Relaxed structures from a DFT study of the gas-phase ligand exchange Ru(acac)3 + BH3 → RuH(acac)2 + BH2OC(CH3)(CHC(CH3)(O)); acac: acetylacetonate

They can include metastable forms and fragments. Learned potentials proposed many of the starting structures.

A free molecule (10 C, 15 H, 4 O and 1 Ru atoms, doublet), relaxed in ωB97X-D3(BJ):
30
pbc="F F F"
Ru 0.034 -0.021 0.072
C -3.505 -2.162 1.214
H -2.976 -3.009 1.68
H -3.828 -2.49 0.214
H -4.385 -1.904 1.816
C -2.548 -1.005 1.065
O -1.494 -1.269 0.4
C -2.865 0.242 1.631
H -3.812 0.323 2.166
C -2.075 1.402 1.538
C -2.552 2.688 2.168
H -1.792 3.043 2.88
H -2.65 3.455 1.385
H -3.512 2.57 2.686
O -0.953 1.486 0.942
C 3.53 2.137 -1.128
H 4.357 1.912 -1.814
H 2.964 3.003 -1.505
H 3.936 2.416 -0.144
C 2.586 0.972 -0.96
O 1.617 1.18 -0.159
C 2.835 -0.236 -1.634
H 3.709 -0.28 -2.283
C 2.115 -1.426 -1.431
C 2.579 -2.707 -2.078
H 3.472 -2.563 -2.701
H 1.762 -3.113 -2.695
H 2.795 -3.449 -1.294
O 1.082 -1.543 -0.694
H -0.426 0.347 -1.337

The products' complex (1 B, 15 C, 24 H, 6 O and 1 Ru atoms, doublet), relaxed in ωB97X-D3(BJ):
47
pbc="F F F"
Ru -0.138 -1.003 0.934
C 0.793 3.056 0.54
H -0.174 3.514 0.783
H 1.601 3.797 0.622
H 0.992 2.242 1.258
C 0.785 2.449 -0.826
O 1.933 2.153 -1.322
C -0.405 2.101 -1.478
H -1.364 2.349 -1.028
C -0.328 1.091 -2.446
C -1.508 0.247 -2.81
H -1.417 -0.7 -2.251
H -1.495 0.019 -3.885
H -2.452 0.734 -2.531
O 0.792 0.761 -2.984
C -4.192 -2.37 1.138
H -5.047 -2.089 1.767
H -4.412 -2.126 0.087
H -4.04 -3.459 1.194
C -2.919 -1.674 1.55
O -1.903 -1.947 0.832
C -2.914 -0.832 2.677
H -3.858 -0.698 3.206
C -1.765 -0.258 3.249
C -1.868 0.481 4.561
H -2.9 0.542 4.928
H -1.46 1.496 4.434
H -1.244 -0.03 5.31
O -0.588 -0.332 2.768
C 3.935 0.326 0.731
H 3.862 1.357 0.347
H 4.029 0.369 1.825
H 4.825 -0.144 0.291
C 2.669 -0.396 0.351
O 1.661 -0.145 1.096
C 2.656 -1.223 -0.782
H 3.59 -1.324 -1.333
C 1.515 -1.813 -1.347
C 1.62 -2.516 -2.674
H 2.653 -2.809 -2.904
H 1.276 -1.816 -3.453
H 0.963 -3.397 -2.685
O 0.337 -1.77 -0.851
B 1.969 1.722 -2.791
H -0.825 0.232 0.37
H 2.995 1.125 -2.996
H 1.762 2.707 -3.475

The reactants' complex (1 B, 15 C, 24 H, 6 O and 1 Ru atoms, doublet), relaxed in ωB97X-D3(BJ):
47
pbc="F F F"
Ru -0.195 -0.151 0.141
C 1.113 -3.095 2.955
H 2.026 -3.704 2.994
H 1.098 -2.382 3.791
H 0.238 -3.754 3.069
C 0.975 -2.342 1.656
O 0.023 -1.505 1.623
C 1.868 -2.625 0.598
H 2.689 -3.305 0.822
C 1.739 -2.242 -0.735
C 2.708 -2.767 -1.749
H 3.546 -3.28 -1.261
H 3.071 -1.935 -2.369
H 2.189 -3.457 -2.429
O 0.784 -1.472 -1.167
C 3.23 2.097 1.33
H 3.355 2.967 1.987
H 3.567 2.354 0.314
H 3.864 1.27 1.686
C 1.798 1.625 1.258
O 1.624 0.578 0.555
C 0.799 2.335 1.947
H 1.12 3.208 2.515
C -0.567 2.007 2.014
C -1.491 2.839 2.87
H -0.975 3.679 3.352
H -2.312 3.22 2.243
H -1.941 2.194 3.64
O -1.143 1.041 1.416
C -4.207 -0.973 -1.053
H -4.085 -1.846 -1.714
H -4.989 -0.32 -1.463
H -4.51 -1.344 -0.063
C -2.876 -0.273 -0.94
O -1.986 -0.92 -0.311
C -2.694 0.978 -1.568
H -3.555 1.401 -2.085
C -1.474 1.647 -1.713
C -1.385 2.87 -2.588
H -0.865 3.673 -2.043
H -0.774 2.619 -3.469
H -2.371 3.22 -2.92
O -0.358 1.294 -1.195
B 0.393 -1.369 -2.761
H 0.355 -2.518 -3.156
H -0.689 -0.84 -2.753
H 1.267 -0.696 -3.271

An intermediate (1 B, 15 C, 24 H, 6 O and 1 Ru atoms, doublet), relaxed in ωB97X-D3(BJ):
47
pbc="F F F"
Ru -0.376 -0.1 -0.559
C 1.185 -3.41 1.739
H 2.158 -3.829 2.027
H 0.664 -3.02 2.625
H 0.559 -4.212 1.318
C 1.298 -2.317 0.698
O 0.192 -1.77 0.428
C 2.594 -2.005 0.217
H 3.396 -2.409 0.837
C 3.055 -1.267 -0.877
C 4.506 -0.86 -0.915
H 4.546 0.24 -0.946
H 4.971 -1.23 -1.841
H 5.069 -1.219 -0.044
O 2.426 -0.898 -1.933
C -1.832 1.263 3.28
H -1.374 1.871 4.071
H -2.133 0.289 3.694
H -2.745 1.759 2.916
C -0.903 1.031 2.111
O -1.396 0.358 1.164
C 0.41 1.558 2.16
H 0.685 2.111 3.058
C 1.393 1.433 1.173
C 2.76 2.028 1.404
H 2.822 2.597 2.341
H 3.497 1.209 1.428
H 3.018 2.679 0.555
O 1.282 0.832 0.047
C -2.572 3.318 -1.814
H -2.189 3.942 -0.991
H -3.644 3.509 -1.952
H -2.028 3.608 -2.726
C -2.281 1.87 -1.51
O -1.045 1.611 -1.32
C -3.321 0.932 -1.495
H -4.33 1.295 -1.692
C -3.144 -0.46 -1.366
C -4.323 -1.387 -1.525
H -4.12 -2.084 -2.353
H -4.428 -1.988 -0.609
H -5.257 -0.846 -1.721
O -2.035 -1.039 -1.156
B 1.038 -1.274 -2.353
H 0.964 -1.134 -3.553
H 0.684 -2.348 -1.95
H 0.301 -0.237 -2.088
